Compound, Space group, Case, Theory, Remark, Result
CaZrCl6, C2/m, -, r2SCAN+rVV10, -, interlayer distance in the bulk crystal 5.42 angstrom; shortest interlayer contact 3.69 angstrom
Cu2ZnGeTe3S, Cm, Sb atom occupying a Ge lattice site, HSE06, -, charge-state transition level (+1/0) referenced to the VBM 0.27 eV; charge-state transition level (+1/0) under the CBM 0.22 eV
Zn2Ti3O8, C2/m, "neutral Ti vacancy, site 4h at 0 0.27 0.5, Ti-rich", r²SCAN, -, formation enthalpy 12.2 eV
beta-Si3N4, -, defect pair of H at an interstitial site and H at an interstitial site, HSE06, shallow levels aren't counted, highest stable charge state 2 e; lowest stable q -2 e
8H-SiC, P63mc, "C vacancy, site 2b at 1/3 2/3 0.22", r2SCAN with HSE06 band edges, -, PL band width W(300 K) for hole capture by the +1 state 0.49 eV
LiBa3Ru2O9 (110) surface, Cmcm, "top layer Li0.5Ba (out of Li2Ba2), then O and, on the other side, top layer Li1.5Ba (out of Li2Ba2), then O", r²SCAN, -, surface energy averaged over both terminations 0.67 J/m^2; average isotropic surface stress (positive = tensile) 0.4 N/m
SrS, -, "Sr vacancy (v_Sr) diffusion, rock-salt, 2- charge state", RPA+ on r2SCAN's orbitals, not checked against measurements, hopping barrier ΔE_m for the shortest site-to-site jump (4.27 Å) 1.97 eV
diamond (C), -, defect pair of S on a lattice site and S on a lattice site, HSE06, S_C–S_C(+3) may not be converged; shallow levels aren't counted, highest stable charge state 3 e
Nb5Cu4Si4, I4/m, "neutral missing Si atom, Si-rich", r²SCAN, -, unrelaxed defect formation energy 3.82 eV; ΔM_tot 0.0 Bohr magnetons
MgMn5FeO12, P1, -, r2SCAN+U+rVV10, -, exfoliation energy (E_exf) 23.3 meV Å⁻²; layer exfoliation energy (ΔE_exf) 27 meV atom⁻¹; exfoliation energy from a more stable stacking 23.8 meV Å⁻²; vacuum potential jump across the isolated layer 0.21 eV; single-layer total magnetization 11 μB per formula unit
ZrO2, P2_1/c, "Ni interstitial migration, monoclinic, 2+ charge state", r²SCAN, "At the highest saddle the closed shell isn't the lowest electronic state; If the spin changes on the way, to 2 unpaired electrons, the barrier in r2SCAN could be as low as 3.06 eV; If the spin changes on the way, to 2 unpaired electrons, the barrier in HSE06 could be as low as 2.79 eV", ΔE_m for migration in the (1 0 0) plane 3.71 eV; upper bound on the 3D migration barrier 3.88 eV
NiAuIn2, P-3m1, "(10-10) surface, ending in In over NiAu", r²SCAN, -, workfunction 4.0 eV
Aurivillius-phase CaBi2Ta2O9, Cmc2_1, missing Ca atom, r2SCAN with HSE06 band edges, -, number of singly occupied orbitals in the -1 charge state 1; number of singly occupied orbitals in the -2 charge state 0.00
monoclinic Ta6S (001) surface, -, "top layer TaS, then Ta", r²SCAN, -, surface energy 1.9 J/m^2
Ti2RhIrAs2, Pm, "missing Ir atom, site 1b at 0.69 0.5 0.56, in the growth that favours it most", r2SCAN with HSE06 band edges, -, defect formation energy at the valence band maximum (q = +1) 0.74 eV
Hf5Al2C3 (10-11) surface, R-3m, "top layer Hf, then C, Al, Hf and Hf and, on the other side, top layer Al, then Hf, Hf, C, C and Hf", r²SCAN, -, surface energy averaged over both terminations 2.26 J/m^2; average isotropic surface stress (positive = tensile) 1.7 N/m